First-principles data

Sc$_{2}$HfRh$_{3}$ [Cmmm, no. 65] by r²SCAN => avg. Bader charge (Sc) 1.58 e, avg. Bader charge (Hf) 1.64 e, avg. Bader charge (Rh) -1.60 e
C5H10Cl4N3O2P3 [P-1] by r2SCAN + SOC => spin-splitting energy ΔE (VB) 0.00 meV, k-linear spin-splitting coefficient of the valence band 0.00 eV Å, spin-splitting energy ΔE (CB) 0.00 meV, conduction-band spin-splitting coefficient α 0.00 eV Å
Cs$_{2}$ReBr$_{6}$ [Fm$\bar{3}$m, no. 225] by r2SCAN+rVV10 => m$_{e}$* 1.90 m0
C$_{11}$H$_{19}$NO [P2$_{1}$, no. 4] by r2SCAN+rVV10 shifted to the HSE06 gap => 589 nm refractive index along an indicatrix axis inclined at 22° to a 1.62, n$_{b}$(589 nm) 1.66, refractive index n for 589 nm light polarised at 30° to the c axis 1.77
AgCu2RuF8 (silver copper ruthenium fluoride) [P-1] by r2SCAN+U => principal EFG component V$_{zz}$ at the Ag site -6.54 ×10²¹ V/m², (V$_{xx}$ − V$_{yy}$)/V$_{zz}$ at the Ag site 0.92, principal EFG component V$_{zz}$ at the Cu site 19.3 ×10²¹ V/m², (V$_{xx}$ − V$_{yy}$)/V$_{zz}$ at the Cu site 0.77, magnitude of the Cu quadrupole coupling constant 103 MHz, maximum copper nuclear quadrupole resonance (NQR) frequency 56.2 MHz
BaCaZn$_{3}$ [Cmcm, no. 63] by r²SCAN => Ba 5d PDOS at E$_{F}$ (states/eV/Ba atom) 1.31, Ca 3d PDOS at E$_{F}$ (states/eV/Ca atom) 0.72, Zn 3d PDOS at E$_{F}$ (states/eV/Zn atom) 0.006
Ta$_{4}$RhSi [P4/mcc, no. 124] by r²SCAN => unscreened free-carrier plasma energy ħω_p 2.57 eV, minimum unscreened plasma energy over polarizations 2.34 eV, lowest-energy plasmon 18.64 eV, solar-weighted absorptance of an optically thick sample 42 %, T$_{vis}$ of a 10 nm film 19 %, spectral width of the indefinite-permittivity range 0.00 eV
Cs$_{3}$LiPu$_{2}$Br$_{9}$ [P$\bar{3}$m1, no. 164] by r2SCAN+U => electron occupation of the 5p subshell per cesium atom 6.0, occupied Cs 5p band center relative to the Fermi level -10.07 eV, electron occupation of the 6d subshell per plutonium atom 1.7, electron occupation of the 5f subshell per plutonium atom 5.6, occupied Pu 5f band center relative to the Fermi level -1.41 eV, electron occupation of the 4p subshell per bromine atom 5.5